DFT results

At the SevenNet-l3i5 (machine-learned potential) level, Co2C (dicobalt carbide) in Pbcn shows a bulk modulus K of 249 GPa.
According to GFN1-xTB (tight binding), SiGe in I-4 has a bulk modulus K of 78 GPa.
According to GFN1-xTB (tight binding), SnSi4 in I41/amd has a bulk modulus K of 81 GPa.
According to MACE-MPA-0 (machine-learned potential), TlGaAl3O8 in Cm has a bulk modulus K of 119 GPa.
At the EAM (force field) level, Ta8W in I4/mmm shows a bulk modulus K of 202 GPa.
According to SevenNet-l3i5 (machine-learned potential), Pt3Al4 in R-3m has a bulk modulus K of 148 GPa.
According to PET-OMAD-S (machine-learned potential), Pb3MgSe4 in R-3m has a bulk modulus K of 51 GPa.
At the DFT-r2SCAN level, Pd2Pb in P63/mmc shows a bulk modulus K of 129 GPa.
At the SevenNet-0 (machine-learned potential) level, TaW6Ru in P4/mmm shows a bulk modulus K of 296 GPa.
At the PET-OMAD-S (machine-learned potential) level, Ta2Nb4As3P3 in Cm shows a bulk modulus K of 174 GPa.
At the DFT-HSE06 level, SrLaRu2Si2 in P4mm shows a bulk modulus K of 44 GPa.
At the PET-OMAD-S (machine-learned potential) level, Ba4Ge in I4/m shows a bulk modulus K of 11 GPa.